Compound; Symmetry; System; expt.; Theory; Remark; Result
Mg3V2O8; Cmce; -; density 3.473 g/cm³ (orthorhombic, calculated from unit cell, X-ray); r2SCAN+rVV10; -; "theoretical density 3.55 g/cm3; energy relative to the most stable decomposition products -30 meV/atom; cohesive energy E_c 5.81 eV/atom"
YMn8Fe4; Cm; -; -; r2SCAN meta-GGA; -; compression modulus 81 GPa
MgSn2O5; Cmcm; -; -; r2SCAN meta-GGA; -; V/N 13.0 A^3/atom
CaTiTeO6; P312; -; -; r2SCAN meta-GGA; -; ΔE_f -2.44 eV/atom
β-Ge3N4; P63/m; -; -; HSE06 hybrid DFT; -; calculated energy gap 3.70 eV
ZrP2Se6; R3; -; -; HSE06 hybrid DFT; -; "calculated direct band gap 2.31 eV; calculated band gap with SOC 2.21 eV"
Ho3ScO6; Ia-3; -; -; HSE06, on r2SCAN+rVV10's cells; 4f levels left out; "HSE06 band gap volume deformation potential -2.75 eV; HSE06 bandgap pressure coefficient dE_g/dP 16.7 meV per GPa"
Pb3SiTe4; Pm-3m; (210) surface; -; r2SCAN+rVV10; perhaps lowered by a distortion; surface energy γ 0.32 J/m2
ordered Hf1.5Zr0.5C; R-3m; -; -; r2SCAN meta-GGA; -; compression modulus 139 GPa
Li3HgN; Pm-3m; -; -; r2SCAN meta-GGA; -; "theoretical density 5.91 g/cm3; energy relative to the most stable decomposition products 63 meV/atom; cohesive energy E_c 2.34 eV/atom; electronic DOS g(E_F) 0.04 per eV per atom"
MgGa2Te2S2; R-3m; -; -; HSE06 hybrid DFT; -; calculated energy gap 2.20 eV
WMoO4; P21/c; -; -; r2SCAN+U; -; compression modulus 230 GPa